Calculated properties

Calculations on 9R-barium germanate (No. 166) with hybrid DFT (HSE06) yield a calculated smallest direct gap of 3.97 eV, a ρ of 6.59 g/cm^3 and an E<sub>hull</sub> (compound itself excluded from the hull) of 137 meV/atom. In the lab, BaGeO3 (hexagonal) shows a density of 4.73 g/cm³.
Calculations on K2NiF4-type barium orthostannate with hybrid DFT (HSE06) yield a calculated smallest direct gap of 4.71 eV.
With HSE06+D3, we obtain for CdZnSn<sub>2</sub>Sb<sub>4</sub> (No. 82) a calculated smallest direct gap of 0.56 eV, a calculated SOC-corrected band gap of 0.30 eV, a ρ of 5.93 g/cm^3 and an E<sub>hull</sub> (compound itself excluded from the hull) of 22 meV/atom.
With hybrid DFT (HSE06), we obtain for Na2TlCl3 (Pmc21) a calculated smallest direct gap of 4.60 eV.
Calculations on Ca<sub>2</sub>ZnSe<sub>2</sub>S (No. 36) with hybrid DFT (HSE06) yield a calculated smallest direct gap of 3.15 eV, a ρ of 3.77 g/cm^3 and an E<sub>hull</sub> (compound itself excluded from the hull) of 117 meV/atom.
Calculations on Ba<sub>4</sub>OF<sub>6</sub> (No. 137) with hybrid DFT (HSE06) yield a calculated smallest direct gap of 5.03 eV and a calculated SOC-corrected band gap of 5.01 eV.
With hybrid DFT (HSE06), we obtain for BaGa<sub>2</sub>B<sub>2</sub>O<sub>7</sub> (No. 63) a calculated smallest direct gap of 6.02 eV, a calculated SOC-corrected band gap of 5.99 eV, a ρ of 4.55 g/cm^3 and an E<sub>hull</sub> (compound itself excluded from the hull) of -7 meV/atom.
Calculations on Ca<sub>2</sub>BiVO<sub>6</sub> (No. 36) with hybrid DFT (HSE06) yield a calculated smallest direct gap of 4.21 eV and a calculated SOC-corrected band gap of 4.03 eV.
Calculations on GaMoF<sub>6</sub> (No. 148) with r2SCAN+U yield a calculated smallest direct gap of 4.40 eV.
Calculations on CuHg2AlTe4 (I-4) with hybrid DFT (HSE06) yield a calculated smallest direct gap of 0.96 eV.
With hybrid DFT (HSE06), we obtain for cubic BaSnO3 (Pm-3m) a calculated smallest direct gap of 3.05 eV, a ρ of 7.21 g/cm^3 and an E<sub>hull</sub> (compound itself excluded from the hull) of -27 meV/atom. When it is measured, the smallest direct gap is 3.5 eV (single crystal, onset of direct absorption, approximate, ellipsometry) and the density is 7.24 g/cm³ (cubic, 298 K).
Calculations on Sr<sub>3</sub>CaHf<sub>4</sub>O<sub>12</sub> (No. 6) with PBE0 yield a calculated smallest direct gap of 6.66 eV, a calculated SOC-corrected band gap of 6.57 eV, a ρ of 7.47 g/cm^3 and an E<sub>hull</sub> (compound itself excluded from the hull) of 7 meV/atom.